Simulation summary

At the DFT (r2SCAN) level, Al3GaIn3P7 in #160 (under biaxial strain of +2% in the (0001) plane, other dimensions fixed) shows a hole mass (harmonic mean over directions) of 0.303 m_e, an energy relative to the unstrained cell of 10.34 meV/atom and a mean in-plane stress, positive in tension of 3.551 GPa.
According to hybrid DFT (HSE06), In5Pd in #123 (-0.75% [110] uniaxial strain) has a volume of 25 Å³/atom.
According to r2SCAN+rVV10, CdGeGa2O5 in #156 has a mean electron mass of 0.25 m_e.
According to hybrid DFT (HSE06), AuCa2O2I in #166 has a calculated band gap of 3.1 eV.
According to DFT-PBEsol, NiPd2Fe3 in #74 (under biaxial strain of +1.6% in the (001) plane) has a lattice constant a of 3.713 Å, a lattice constant b of 7.479 Å, a lattice constant c of 10.87 Å, a density of 9.664 g/cm³, a mean distance to the nearest neighbour of 2.529 Å and a shortest distance from Fe to its first shell of neighbours of 2.484 Å.
According to v2-sregTM, Ga6Zn6Fe in #12 has a net moment of 0.1 μB/atom.
At the DFT (r2SCAN) level, Al2Sr4Ge2AsP in #6 shows an onset of strong absorption (10 per μm) of 1.160 eV, a refractive index at 193 nm of 1.306 and an extinction coefficient at 193 nm of 1.778.
According to MACE-MPA-0 (machine-learned potential), PbRbBr3 in #167 has a volume of 41 Å³/atom.
According to DFT-PBEsol, Hf6NO in #147 (under biaxial strain of +1% in the (0001) plane) has a density of states within about 0.4 eV of the Fermi level of 0.559 states/eV per atom, an energy relative to the unstrained cell of 3.079 meV/atom and a mean in-plane stress, positive in tension of 2.823 GPa.
According to PET-OMat-S (machine-learned potential), In2Cu5 in #66 has a bulk modulus of 94 GPa.
According to TM, Hg2SeTe in #121 (remark: doubtful: it includes the strain energy of another functional's geometry) has an energy relative to the P-4m2 order with 33% unlike pairs of -2.112 meV/atom.
At the LAK level, Cu4AuCa2As3 in #115 (under biaxial strain of +2.4% in the (001) plane) shows a density of states within about 0.2 eV of the Fermi level of 0.271 states/eV per atom.
According to DFT-PBEsol, Mg3Ni in #221 has a lowest optical phonon at the zone centre (negative if imaginary) of 125.9 cm⁻¹.
According to optPBE-vdW, Ni8IrTa2 in #12 (under biaxial strain of +1.5% in the (001) plane) has a density of states within about 0.4 eV of the Fermi level of 1.010 states/eV per atom.
According to GW (G0W0@r2SCAN), HfO2 in #60 (+1.5% [001] uniaxial strain) has a calculated smallest direct gap of 6.786 eV. Measurements on unstrained HfO2 (phase not stated) find a smallest direct gap of 5.9 eV.
At the optB88-vdW level, Al3Ru4Nb in #139 (remark: doubtful: it includes the strain energy of another functional's geometry) shows an energy of formation of -0.6 eV/atom.